First-principles data

r²SCAN on HSE06 geometries predicts that C_i in 4H-SiC (4H polytype, charge -1, spin 1/2, about Cs symmetry, nucleus: Si with 4 C at 1.78 to 1.90 Å, 1.78 Å from the atom with the most spin, the higher in isotropic coupling's size of 2 such) (remark: the isotropic part lacks core polarization) has an isotropic hyperfine interaction with the ²⁹Si nucleus of 36.7 MHz and a ²⁹Si anisotropic hyperfine parameter b (with A∥ = a + 2b) of 0.92 MHz. DFT-HSE06 predicts that Au_Si–F_i in diamond cubic Si (Fd-3m) (charge +1, spin 1/2, about Cs symmetry, nucleus: Si with 4 Si at 2.34 to 2.36 Å, 5.79 Å from the atom with the most spin) (remark: the isotropic part lacks core polarization) has an isotropic hyperfine interaction with the ²⁹Si nucleus of -13.1 MHz and a ²⁹Si anisotropic hyperfine parameter b (with A∥ = a + 2b) of -2.15 MHz. DD-PBE0 on HSE06 geometries gives Ir_Si in alpha-quartz SiO2 (P3_221) (charge +2, spin 1/2, about C2 symmetry, nucleus: Si with 4 O at 1.58 to 1.74 Å, 3.23 Å from the atom with the most spin, mean of 2 alike) (remark: the isotropic part lacks core polarization) an isotropic hyperfine interaction with the ²⁹Si nucleus of 2.44 MHz and a ²⁹Si anisotropic hyperfine parameter b (with A∥ = a + 2b) of -0.41 MHz. DFT-HSE06 gives B_Si–H_i in β-Si3N4 (charge -1, spin 1/2, about C1 symmetry, nucleus: Si with 4 N at 1.73 to 1.74 Å, 2.79 Å from the atom with the most spin) (remark: this charge is never the stable one; the isotropic part lacks core polarization) an isotropic hyperfine interaction with the ²⁹Si nucleus of -2.01 MHz and a ²⁹Si anisotropic hyperfine parameter b (with A∥ = a + 2b) of -0.49 MHz. DD-PBE0 on HSE06 geometries predicts that Si_i in zinc-blende Si0.5Ge0.5 (F-43m) (an ordered alloy, charge -1, spin 1/2, about C1 symmetry, nucleus: Si with 4 Ge at 2.38 to 2.40 Å, 5.17 Å from the atom with the most spin, the higher in isotropic coupling's size of 2 such) (remark: the state is in doubt; probably depends on the cell's size; the isotropic part lacks core polarization) has an isotropic hyperfine interaction with the ²⁹Si nucleus of -42.4 MHz and a ²⁹Si anisotropic hyperfine parameter b (with A∥ = a + 2b) of -0.51 MHz.